Compound; Space group; Method; Result
KTaO3; Pm-3m; DFT-r2SCAN; "electron density of states mass 1.5 m_e; effective density of conduction states at 300 K 4.6e+19 per cm³; distance to the next conduction band 0.00 eV; hole mass 2.0 m_e; hole density of states mass 7.2 m_e; effective density of valence states at 300 K 4.9e+20 per cm³"
MgInVS4; Imma; DFT-r2SCAN; "electron density of states mass 2.0 m_e; effective density of conduction states at 300 K 7.3e+19 per cm³; distance to the next conduction band of its spin 0.34 eV; hole mass 2.9 m_e; hole density of states mass 4.6 m_e; effective density of valence states at 300 K 2.5e+20 per cm³"
Rb4KCuSb2; R-3m; r²SCAN+rVV10; "electron density of states mass 0.22 m_e; effective density of conduction states at 300 K 2.5e+18 per cm³; distance to the next conduction band 1.24 eV; hole mass 2.6 m_e; hole density of states mass 6.6 m_e; effective density of valence states at 300 K 4.3e+20 per cm³"
tetragonal Cs4NaCuO2Se; #123; r²SCAN+rVV10; "electron density of states mass 0.46 m_e; effective density of conduction states at 300 K 7.9e+18 per cm³; distance to the next conduction band 0.89 eV; hole mass 3.3 m_e; hole density of states mass 12 m_e; effective density of valence states at 300 K 1.1e+21 per cm³"
tetragonal Ba4GeAs4; #137; r²SCAN+rVV10; "electron density of states mass 0.95 m_e; effective density of conduction states at 300 K 2.3e+19 per cm³; distance to the next conduction band 0.32 eV; hole mass 0.87 m_e; hole density of states mass 1.5 m_e; effective density of valence states at 300 K 4.7e+19 per cm³"
monoclinic GaTa(PO4)2(SO4); #9; DFT-r2SCAN; "electron density of states mass 4.8 m_e; effective density of conduction states at 300 K 2.7e+20 per cm³; distance to the next conduction band 0.07 eV; hole mass 5.4 m_e; hole density of states mass 7.8 m_e; effective density of valence states at 300 K 5.4e+20 per cm³"
orthorhombic In2CrNpO8; #65; DFT-r2SCAN; "electron density of states mass 14 m_e; effective density of conduction states at 300 K 1.3e+21 per cm³; distance to the next conduction band of its spin 0.64 eV; hole mass 5.4 m_e; hole density of states mass 4.2 m_e; effective density of valence states at 300 K 2.2e+20 per cm³"
triclinic C12H12ClN3O5; #2; r²SCAN+rVV10; "electron density of states mass 4.7 m_e; effective density of conduction states at 300 K 2.6e+20 per cm³; distance to the next conduction band 0.00 eV; hole mass 6.5 m_e; hole density of states mass 7.8 m_e; effective density of valence states at 300 K 5.4e+20 per cm³"